Simulation summary

transition-state theory on rev-vdW-DF2//r2SCAN+rVV10 run on β-Si3N4(0001) terminated with 6.0 NH2 and 6.0 NH groups per nm², reaction N-Zr(NMe2)3* + NH3 → N-Zr(NH2)(NMe2)2* + HNMe2 (co-reactant's ligand exchange; following N-H* + Zr(NMe2)4 → N-Zr(NMe2)3* + HNMe2; the grafted Zr is bonded to one NH and one NH2 of the surface), periodic surface cell, 1.50 nm² (remark: r2SCAN+rVV10 missed its lab check on barriers) finished: lg(k/s⁻¹), adsorbed state → TS, at 300 °C = 4.8, lg(k/s⁻¹), adsorbed state → TS, at 400 °C = 5.9
r2SCAN+rVV10 run on bare wurtzite ZnO(10-10), band of the Mo-O stretch of O bonded to Mo and Zn (one mode per cell) at the reacting site after the step MoO2Cl2 → MoO2Cl* + Cl*, supercell cross-section 1.3 nm² (remark: such values missed their lab check in r2SCAN+rVV10; the product may have lower forms) finished: vibrational frequency in the harmonic approximation = 867 cm^-1
DD-RSH-CAM run on 3R-molybdenum disulphide, substitutional cerium on the molybdenum site (Ce_{Mo}) (remark: not checked against measurements) finished: zero-phonon line for electron capture in charge state -1 = 1.00 eV, structural relaxation energy after a defect of charge -1 captures an electron = 0.03 eV, emission maximum assuming radiative electron capture by a center of charge -1 = 0.97 eV, emission FWHM at 300 K for electron capture in charge state -1 = 0.09 eV
PBEsol run on hydrogen adatom on rhodium (110) finished: closest Rh separation at the energetically most favourable adsorption site = 1.83 Å, had at the global-minimum site (zero at the clean surface's outermost atom) = 0.54 Å, Bader charge in the ground-state adsorption site = -0.14 e, abs(ms) of the adatom from Hirshfeld partitioning, lowest-energy adsorption site = 0.00 Bohr magnetons
rev-vdW-DF2//r2SCAN+rVV10 run on TiN(111) terminated by a full NH layer at the next N lattice sites, reaction N-TiBr3* + NH3 → N-TiBr2(NH2)* + HBr (co-reactant's ligand exchange; following N-H* + TiBr4 → N-TiBr3* + HBr; the grafted Ti is bonded to one N and two NH of the surface), periodic surface cell, 0.93 nm² (remark: not checked against measurements) finished: energy of adsorption before reaction, with negative values for bound states = -0.67 eV, energy change on going from the separated reactants to the separated products = 1.16 eV, E(separated products, best site found) − E(separated reactants) = 0.94 eV, reaction energy to the adsorbed product state, referenced to the separated reactants, before desorption = 0.93 eV, ΔE_des of the gaseous product = 0.23 eV
LAK ΔSCF on r2SCAN geometries run on a-Ga-Zn-O (cation ratio Ga:Zn = 1:1), Zn atom (neighbours O at 1.92, 1.95, 2.02 and 2.11 Å; nearest metal Ga at 2.83 Å; 3.29 Å from the defect) at an O vacancy (charge +2; the missing O was bonded to 3 Ga; nearest metals Ga at 1.8 Å, Ga at 1.8 Å, Ga at 2.3 Å, Zn at 3.3 Å and Zn at 3.4 Å) (remark: not checked against measurements; a learned potential made the glass; includes a lasting rearrangement of the glass; without the cell's charged background, about 0.2 eV higher per unit of positive charge) finished: Zn 2p core-level shift (CLS) from the mean Zn binding energy in the pristine film = 0.52 eV
r2SCAN+rVV10//rev-vdW-DF2 run on the reaction SiHI2* → SiI2* + H* on Si-terminated Mo3Si(110) precovered with 14.8 N per nm², 1.35 nm² cell (remark: the same calculation in rev-vdW-DF2 missed its lab check on clean surfaces' barriers; the surface itself rearranges; the layer rearranges into a lower form than its reference; the layer has a lower arrangement that the search missed; counts from the reactant's rearranged layer; the top may be too high, as its layer is in a higher form than the reactant's; may include a further rebuilding of the surface; the top lies below the separated reactants or products) finished: reaction barrier measured from the adsorbed reactant = 0.52 eV
ωB97M-V/SMD//B3LYP-D4 run on InCl2(H2O)–NH2 + H3O⁺(aq) (In–N acid hydrolysis, InN cluster model), 3 extra explicit H2O, [etchant] = 1 M, hydrolysis pathway (remark: this method missed its lab check; includes the metal's uptake of water; the metal may hold too few waters) finished: Gibbs free energy of the product complex relative to the separated reactants at 25 °C = -19.6 kJ mol⁻¹
PBEsol on HSE06 geometries run on monoclinic zirconium dioxide, nitrogen–aluminum complex (N_{O}–Al_{Zr}), charge +1, spin 1/2, on the O site with 3 Zr at a mean 2.09 Å, about C1 symmetry, nucleus: Zr with 7 O at 2.01 to 2.37 Å, 2.97 Å from the atom with the most spin (remark: this charge is never the stable one; the isotropic part lacks core polarization) finished: ⁹¹Zr anisotropic hyperfine coupling constant b (A∥ = a + 2b) = -2.33 MHz
PBE0-D3(BJ)/SMD//B3LYP-D4 run on the aqueous cleavage of the Si-N bond of SiF3-NHSiH3 (a cluster model of silicon nitride) by OH⁻, 2 further explicit waters, etchant at 1 mol/L, associative path (remark: this method missed its lab check) finished: reactant-complex free energy at 25 °C, referenced to the free reactants = -5.2 kJ mol⁻¹, G(TS1) − G(separated reactants) for Si–O bond formation with H transfer at 25 °C = 21.0 kJ mol⁻¹, Gibbs free energy of the first intermediate (adduct) relative to the separated reactants at 25 °C = -78.6 kJ mol⁻¹, relative free energy of the second transition structure (H transfer) at 25 °C, with the sum of the isolated reactants set to zero = -26.7 kJ mol⁻¹, ΔG(separated reactants → adduct Int2) at 25 °C = -26.4 kJ mol⁻¹, Gibbs free energy of the product complex relative to the separated reactants at 25 °C = -98.0 kJ mol⁻¹
rev-vdW-DF2 run on adsorbate-free MgO(100), ordered monolayer of the sulfonic acid C10H5F17O3S (R-SO3H → RSO3* + H*, R = 1H,1H,2H,2H-perfluorodecyl, H* on a surface anion), 2-molecule cell, 3.25 molecules/nm² finished: number of gauche defects in the tails = 0 per cell, average number of bonds between adsorbate and surface, Nb = 3 per molecule, average length of the bonds between the molecule's oxygen and surface magnesium = 2.25 Å
rev-vdW-DF2 run on OH/H-terminated AlN(10-10) (one OH on each surface Al, one H on each surface N), band of the N-H stretch of weakly hydrogen-bonded NH bonded to three Al (one mode per cell) at the reacting site before the step O-H* + HfCl4 → O-HfCl3* + HCl, supercell cross-section 0.9 nm² (remark: not checked against measurements) finished: absolute IR intensity A per cell (E-field perpendicular to the surface) = 18 km/mol